DFT results

Within r2SCAN+rVV10 shifted to the HSE06 gap, monoclinic NbOIBr2 (C2) is found to have a calculated optical absorption onset relative to E_g of 0.10 eV, a photon energy hν at the 10 per micron onset of direct absorption of 2.52 eV, a direct contribution to the absorption coefficient at 589 nm of 1.5 per μm and a limiting efficiency of a 0.5-micrometre-thick solar cell based on the direct absorption spectrum of 19.9 %.

Within r2SCAN, tetragonal Zr4Au3 (I4/mmm) is found to have a zirconium 4d occupation number per atom of 3.1, an occupied Zr 4d band centre relative to E_F of -1.84 eV, a gold 5d occupation number per atom of 9.5 and an occupied Au 5d band centre relative to E_F of -5.24 eV.

triclinic C10H9CuN3O6PV (P-1) was studied in r2SCAN+rVV10, where its bulk modulus divided by modulus of rigidity equals 2.10, its longitudinal elastic wave velocity (v_l) equals 3.60 km s⁻¹, its transverse acoustic velocity equals 1.95 km s⁻¹, its average elastic wave velocity v_m equals 2.17 km s⁻¹, its Debye temp. equals 300 K and its κ_ph,min equals 0.90 W/(m·K).

Within r2SCAN, Nb2Ni2Ru (P4/mbm) is found to have an average interband contribution to Im(ε) in the 800–2500 nm range of 43.

Within r2SCAN, hexagonal LaRh6GeAs3 (P-6m2) is found to have an arsenic 4p occupation number per atom of 3.3 and an occupied As 4p band centre relative to E_F of -4.80 eV.

Within r2SCAN shifted to the HSE06 gap, KGdW2O8 (C2/c) is found to have a refractive index (589 nm, 31° from c) of 2.10, a n (λ = 589 nm, E at 32° to a) of 2.16 and a refractive index n_b at 589 nm of 2.18. Measurements on KGdW2O8 (C2/c) find a refractive index of 2.02 (at 800 nm).

Within r2SCAN, triclinic Eu3AuO6 (P-1) is found to have a formation energy of -2.5 eV atom⁻¹.

trigonal AgAl(SeO4)2 (P-3) was studied in r2SCAN, where its electron DOS mass m_de equals 0.47 m_0, its 300 K effective density of conduction-band states N_C equals 8.1e+18 per cm³, its CB1–CB2 separation equals 1.70 eV, its m_h* equals 6.9 m_0, its hole DOS mass m_dh equals 25 m_0 and its 300 K effective density of valence-band states N_V equals 3.2e+21 per cm³.

Within r2SCAN, Pd2NiAl (I4/mmm) is found to have a Ni quadrupolar coupling magnitude of 1.55 MHz, a frequency of the uppermost Ni NQR line of 0.833 MHz, a main component V_zz of the EFG tensor at Al of -0.43 ×10²¹ V/m², a (V_xx − V_yy)/V_zz at the Al site of 0.17, an Al quadrupolar coupling magnitude of 1.53 MHz and a frequency of the uppermost Al NQR line of 0.456 MHz.

Within r2SCAN, hexagonal Mg4In3 (P6_3/m) is found to have a formation energy of -0.1 eV atom⁻¹.

orthorhombic Na3GaH6 (Cmc2_1) was studied in r2SCAN, where its hull distance equals 51 meV atom⁻¹, its atomisation energy per atom equals 2.17 eV atom⁻¹ and its density ρ equals 1.61 g cm⁻³.

Within r2SCAN, orthorhombic ScAuAl (Pnma) is found to have a density of states at the Fermi energy including spin-orbit interaction of 0.53 per eV per atom.

MgAg2Zn2 (P4/mbm) was studied in r2SCAN, where its spectral width of the hyperbolic regime equals 0.00 eV and its average interband contribution to Im(ε) in the 800–2500 nm range equals 51.

CaPd3Sn2 (P6/mmm) was studied in r2SCAN, where its CIELAB lightness equals 75, its CIELAB a* (+ red, − green) equals 9, its CIELAB b* equals 2 and its C* value in CIELAB color space equals 9.

Cs2CoBr4Cl2 (Immm) was studied in r2SCAN+U+rVV10, where its minimum cobalt–chlorine bond distance d_min equals 2.28 angstrom, its minimum cobalt–bromine bond distance d_min equals 2.50 angstrom and its minimum cesium–chlorine bond distance d_min equals 3.56 angstrom.

rhombohedral Ti2Fe3As2 (R3m) was studied in r2SCAN, where its hull distance equals 227 meV atom⁻¹, its atomisation energy per atom equals 4.54 eV atom⁻¹ and its density ρ equals 7.63 g cm⁻³.

TbOs2 (P63/mmc) was studied in r2SCAN, where its reflectivity for light of wavelength 450 nm equals 58 %, its reflectivity for light of wavelength 550 nm equals 62 %, its reflectivity for light of wavelength 633 nm equals 64 % and its reflectivity for light of wavelength 650 nm equals 63 %.

Within r2SCAN, monoclinic Sc6P2N (P2_1/c) is found to have a position of the reflectivity dip of 440 nm and a reflectance at the local minimum of the reflection spectrum of 28 %.

Within r2SCAN+rVV10, monoclinic C2H6GaI3Se (P2_1/c) is found to have a formation energy of -0.3 eV atom⁻¹.

monoclinic La3Ir2Sn4 (C2/m) was studied in r2SCAN, where its CIELAB lightness equals 74, its CIELAB a* (+ red, − green) equals 0.00, its CIELAB b* equals 1 and its C* value in CIELAB color space equals 1.

Within r2SCAN+rVV10, orthorhombic CaInBr3 (Cmcm) is found to have a ∂E_g/∂p of -151 meV/GPa, a calculated band-gap deformation potential dE_g/d ln V of 3.49 eV, a calculated direct-gap volume deformation potential a_V of 2.90 eV and a bulk modulus B of 23.2 GPa.

Within r2SCAN, Sr4MgGa3 (Pmm2) is found to have an average Sr Bader charge of 1.26 e, an average Mg Bader charge of -0.18 e and an average Ga Bader charge of -1.61 e.

Within r2SCAN, La2Ni3IrP4 (P-4m2) is found to have a formation energy of -1.0 eV atom⁻¹.

orthorhombic Ag3TeF7 (Cmc2_1) was studied in r2SCAN, where its minimum tellurium–fluorine bond distance d_min equals 1.91 angstrom and its minimum silver–fluorine bond distance d_min equals 2.23 angstrom.

monoclinic Ca2Co2CP2 (C2/m) was studied in r2SCAN, where its plasma energy equals 2.71 eV, its root-mean-square Fermi velocity equals 3.47 ×10⁵ m/s, its ρ_0λ product equals 25.2 ×10⁻¹⁶ Ω m², its minimum plasma frequency equals 1.50 eV, its maximum plasma frequency equals 3.72 eV and its ρλ product along the best axis equals 14.2 ×10⁻¹⁶ Ω m².

Within r2SCAN+rVV10, monoclinic Ba2GeS5 (Cm) is found to have a VBM-referenced center of mass of the occupied S 3p partial DOS of -2.49 eV.

Within r2SCAN+rVV10, Sr3InP (C2/m) is found to have a closest In–In contact distance of 2.88 angstrom and a minimum strontium–phosphorus bond distance d_min of 2.95 angstrom.

Within r2SCAN, the Mössbauer hyperfine parameters of 119Sn in hexagonal Yb2Sn (P6_3/mmc) is found to have a δ(Sn) relative to CaSnO3 or SnO2 of 1.76 mm/s, a tin quadrupole splitting Δ of -0.18 mm/s, a main component V_zz of the EFG tensor at Sn of 2.20 ×10²¹ V/m² and a (V_xx − V_yy)/V_zz at the Sn site of 0.00.

orthorhombic BaAuGa3 (Cmcm) was studied in r2SCAN, where its absorptive part of the interband relative permittivity at 3 eV equals 14 and its absorptive part of the interband relative permittivity at 5 eV equals 5.8.

Within r2SCAN, Co3Ir (P63/mmc) is found to have an average volume of cobalt atoms by Bader partitioning of 10.1 Å³ and an average volume of iridium atoms by Bader partitioning of 16.8 Å³.

Within r2SCAN, Ce2HfVN5 (Cmc21) is found to have a cerium 5d occupation number per atom of 1.6, an occupied Ce 5d band centre relative to E_F of -3.81 eV, a cerium 4f occupation number per atom of 1.0, an occupied Ce 4f band centre relative to E_F of -1.32 eV, a hafnium 5d occupation number per atom of 2.0 and an occupied Hf 5d band centre relative to E_F of -3.96 eV.

orthorhombic CuNiPtS4 (Imma) was studied in r2SCAN, where its plasma energy equals 1.80 eV, its root-mean-square Fermi velocity equals 2.92 ×10⁵ m/s, its ρ_0λ product equals 47.2 ×10⁻¹⁶ Ω m², its minimum plasma frequency equals 1.55 eV, its maximum plasma frequency equals 2.04 eV and its ρλ product along the best axis equals 37.9 ×10⁻¹⁶ Ω m².